compound  space group  system  theory  remark  substitution energy [eV]
cubic In3La  Pm-3m, No. 221  La-site Y (YLa), 1 in 8  PET-MAD-S 1.6 (machine-learned potential)  -  0.28
trigonal NZr  P-3m1, No. 164  N-site O (ON), 1 in 18  MACE-MPA-0 (machine-learned potential)  -  -1.76
trigonal AlGa5N6  P3m1, No. 156  Ga-site Ge (GeGa) (site 5 of 5), 1 in 20  DFT-LDA  doubtful: it includes the strain energy of another functional's geometry  2.16
cubic Be4NiSi  F-43m, No. 216  Be-site Ge (GeBe), 1 in 16  r²SCAN  doubtful: it includes the strain energy of another functional's geometry  2.75
monoclinic ordered Ga0.5Al0.5N  Pm, No. 6  N-site O (ON) (site 6 of 6), 1 in 12  MACE-MPA-0 (machine-learned potential)  -  -2.43
orthorhombic ordered Hf0.5Ti0.5C  Pmmn, No. 59  Ti-site Mo (MoTi), 1 in 8  GGA-PBE  -  1.28
3R-CaSi2  R-3m  Ga substituting for Si, 1 in 32  r²SCAN  -  -0.05
hexagonal MoSeTe  P-6m2, No. 187  Mo-site Nb (NbMo) (next to 6 Se), 1 in 8  vdW-DF-C09  doubtful: it includes the strain energy of another functional's geometry  -0.99
trigonal AsPd2  P31m, No. 157  As-site P (PAs) (site 1 of 2), 1 in 9  r²SCAN  -  -0.10
rhombohedral BiSbSnTe4  R3m, No. 160  Bi-site Ge (GeBi), 1 in 4  DFT-LDA  doubtful: it includes the strain energy of another functional's geometry  0.34
orthorhombic B2Fe2MnNi  Fmm2, No. 42  Mn-site Co (CoMn), 1 in 6  GGA-PBEsol  -  0.30
tetragonal ordered AlP0.5As0.5  P-4m2, No. 115  P-site O (OP), 1 in 8  SevenNet-l3i5 (machine-learned potential)  -  -1.28